Computed values

At the DFT (PBE) level, a nanosheet of hafnium zirconium niobium selenide (HfZrNbSe6) (under an in-plane biaxial strain of +0.75%) shows a work function of 5.1 eV.
At the DFT (PBE) level, a nanosheet of ZrSeTe (under an in-plane biaxial strain of +1%) shows a work function of 4.8 eV.
According to rSCAN, a nanosheet of titanium tin selenide (TiSnSe4) has a work function of 6.0 eV.
At the r2SCAN meta-GGA level, a nanosheet of hafnium tin telluride (HfSnTe4) shows a work function of 5.4 eV.
According to DFT-LDA, a sheet of VSnSe4 (on the lattice of TaSnSe4) has a work function of 5.8 eV.
At the DFT (PBE) level, a nanosheet of MoReS2Se2 (under an in-plane biaxial strain of -0.8%) shows a work function of 4.3 eV.
According to HSE06 hybrid DFT, a sheet of Nb2SSe3 (remark: doubtful: this k-mesh is coarse for a metal) has a work function of 5.9 eV.
According to rev-vdW-DF2, a nanosheet of GeSc2SeTe3 (remark: doubtful) has a work function of 5.8 eV.
At the DFT (PBEsol) level, a sheet of MnMgSSe (on the lattice of MnFeSSe) (remark: doubtful) shows a work function of 4.8 eV.
According to DFT (PBEsol), a nanosheet of Nb2Se2STe (lattice fixed to that of Mo2Se2STe) (remark: doubtful) has a work function of 4.9 eV.
At the DFT-LDA level, a nanosheet of niobium diselenide (NbSe2) shows a work function of 5.8 eV.
According to revPBE, a sheet of ZnSiSe3 (remark: doubtful) has a work function of 4.9 eV.
According to PW91, a nanosheet of Zr2Ti2Te3Se5 has a work function of 5.1 eV.
According to rev-vdW-DF2, a nanosheet of Zr3Se4Te2 (lattice fixed to that of Pt3Se4Te2) (remark: doubtful) has a work function of 5.3 eV.
At the DFT (PBEsol) level, a sheet of GeSSe (remark: doubtful) shows a work function of 5.9 eV.
According to DFT-LDA, a nanosheet of niobium tungsten selenide (NbWSe4) (under an in-plane biaxial strain of +1.5%) has a work function of 5.7 eV.
According to DFT (PBE), a nanosheet of Hf2SSe2Te (under an in-plane biaxial strain of -0.8%) (remark: doubtful) has a work function of 4.9 eV.
At the DFT (PBEsol) level, a nanosheet of niobium tungsten sulfide (NbW3S8) (uniaxial strain ε_xx = -1.2%, x ∥ shortest lattice vector) shows a work function of 5.8 eV.
According to r2SCAN meta-GGA, a nanosheet of tantalum niobium selenide (TaNb2Se6) has a work function of 5.1 eV.
At the DFT (PBEsol) level, a nanosheet of tantalum tin selenide (TaSnSe4) shows a work function of 5.3 eV.
According to PBEsol+D3(BJ), a nanosheet of SnGeBi4Se8 (remark: doubtful) has a work function of 5.5 eV.
According to r2SCAN meta-GGA, a sheet of NbOSe (remark: doubtful) has a work function of 5.5 eV.
According to r2SCAN meta-GGA, a nanosheet of zirconium tin selenide (ZrSnSe4) (uniaxial ΔL/L_0 = +1% along the in-plane direction orthogonal to a shortest lattice vector) has a work function of 6.1 eV.
At the DFT-LDA level, a nanosheet of niobium molybdenum selenide (NbMoSe4) shows a work function of 5.8 eV.
At the DFT-LDA level, a nanosheet of vanadium disulfide (VS2) (uniaxial strain ε_xx = +0.75%, x ∥ shortest lattice vector) (remark: doubtful) shows a work function of 6.2 eV.
According to optB88-vdW, a nanosheet of nickel oxide (NiO) (lattice fixed to that of SnO) has a work function of 5.3 eV.
At the DFT (PBE) level, a nanosheet of tungsten molybdenum telluride (WMoTe4) shows a work function of 4.5 eV.
According to DFT (PBEsol), a nanosheet of tantalum diselenide (TaSe2) (uniaxial strain ε_xx = +1.5%, x ∥ shortest lattice vector) has a work function of 5.4 eV.
According to rSCAN, a nanosheet of niobium selenide (Nb3Se4) (lattice fixed to that of Bi3Se4) has a work function of 4.6 eV.
At the DFT (PBEsol) level, a nanosheet of hafnium molybdenum sulfide (HfMoS4) (under an in-plane biaxial strain of +2.25%) shows a work function of 6.2 eV.
According to r2SCAN meta-GGA, a nanosheet of Nb2CS2 has a work function of 5.7 eV.
According to DFT (PBE), a sheet of HfTeSe2 has a work function of 4.9 eV.